First-principles data

RaIn2Te4 (Cccm) / a search for surface states (r2SCAN+rVV10) / computed total extent of surface states into the band gap: 0.00 eV / computed extension of filled surface states into the gap from the valence band edge: 0.00 eV / computed extent of unoccupied surface states into the band gap: 0.00 eV
Ag2ZnBe3Al2Te8 (P-4) / a search for surface states (r2SCAN+rVV10) (remark: may differ on a face or cut of like energy) / computed total extent of surface states into the band gap: 0.36 eV / computed extension of filled surface states into the gap from the valence band edge: 0.07 eV / computed extent of unoccupied surface states into the band gap: 0.29 eV
CH3NH3TlGe2Cl6 (P1) / a search for surface states (r2SCAN+rVV10) / computed total extent of surface states into the band gap: 0.02 eV / computed extension of filled surface states into the gap from the valence band edge: 0.00 eV / computed extent of unoccupied surface states into the band gap: 0.02 eV
Zn5BeGa2Al10O24 (C2) / a search for surface states (r2SCAN) (remark: may differ on a face or cut of like energy) / computed total extent of surface states into the band gap: 0.57 eV / computed extension of filled surface states into the gap from the valence band edge: 0.43 eV / computed extent of unoccupied surface states into the band gap: 0.13 eV
LuYO3 (R-3) / a search for surface states (r2SCAN) / computed total extent of surface states into the band gap: 1.10 eV / computed extension of filled surface states into the gap from the valence band edge: 0.33 eV / computed extent of unoccupied surface states into the band gap: 0.77 eV
Al4Ge3O12 (P2_12_12), face: (0 0 1) / a search for surface states (r2SCAN) / computed total extent of surface states into the band gap: 0.20 eV / computed extension of filled surface states into the gap from the valence band edge: 0.00 eV / computed extent of unoccupied surface states into the band gap: 0.20 eV
ZnSO4 (zinc sulfate) (Pna2_1) / a search for surface states (r2SCAN) (remark: may differ on a face or cut of like energy) / computed total extent of surface states into the band gap: 0.29 eV / computed extension of filled surface states into the gap from the valence band edge: 0.29 eV / computed extent of unoccupied surface states into the band gap: 0.00 eV
InAl2As3 (Cmc21) / a search for surface states (r2SCAN) (remark: may differ on a face or cut of like energy) / computed total extent of surface states into the band gap: 0.05 eV / computed extension of filled surface states into the gap from the valence band edge: 0.00 eV / computed extent of unoccupied surface states into the band gap: 0.05 eV
Ir2Si3S3 (R-3) / a search for surface states (r2SCAN) (remark: may differ on a face or cut of like energy) / computed total extent of surface states into the band gap: 0.50 eV / computed extension of filled surface states into the gap from the valence band edge: 0.00 eV / computed extent of unoccupied surface states into the band gap: 0.50 eV
Sc4Hf3O12 (P-1) / a search for surface states (r2SCAN) / computed total extent of surface states into the band gap: 0.31 eV / computed extension of filled surface states into the gap from the valence band edge: 0.27 eV / computed extent of unoccupied surface states into the band gap: 0.04 eV
zinc-blende AlAs (F-43m) / a search for surface states (r2SCAN+rVV10) / computed total extent of surface states into the band gap: 0.47 eV / computed extension of filled surface states into the gap from the valence band edge: 0.00 eV / computed extent of unoccupied surface states into the band gap: 0.47 eV
ordered Ga0.5Al0.5As (Pna2_1), face: (1 0 0) / a search for surface states (r2SCAN) / computed total extent of surface states into the band gap: 0.08 eV / computed extension of filled surface states into the gap from the valence band edge: 0.00 eV / computed extent of unoccupied surface states into the band gap: 0.08 eV